Computed values

Ba2CoAuN2 (Pmmm), at the lattice parameters of Ba2CoCuN2 | DFT-HSE06 | theoretical band gap 0.0 eV
K2NbVS4 (P-6m2) | SevenNet-0 (machine-learned potential) | volume 20 Å³/atom
NiAl7 (I4/mmm) | DFT-PBEsol | lowest optical phonon at the zone centre (negative if imaginary) 78.14 cm⁻¹
tau-MnAl (P4/mmm) | r2SCAN-L | formation energy -0.4 eV/atom [experiment: MnAl (phase not stated): formation enthalpy = -43.4 kJ/mol]
HSbS2 (C2/m) | r2SCAN+D3(BJ) | electron effective mass 0.41 m_e
YPd2P2 (P4/nmm) | PET-OMat-S (machine-learned potential) | formation energy -0.9 eV/atom
AcCd2BiO6 (R3), -1.2% (0001) biaxial strain | DFT-r2SCAN | volume 15 Å³/atom
Cs4TaNb3N8 (P-4) | OFR2 | electron effective mass 0.42 m_e